{"compound": "P(OMe)3 adsorbed on α-cristobalite SiO2(101) with 4.9 single silanols per nm²", "system": "not dissociated, surface concentration 0.61E14 cm-2", "method": "r²SCAN+rVV10", "deformation energy of the surface [eV]": 0.21, "deformation energy of the adsorbate [eV]": 0.10, "interaction energy of the deformed adsorbate and surface [eV]": -1.13, "nonlocal dispersion term of the adsorption energy [eV]": -0.30}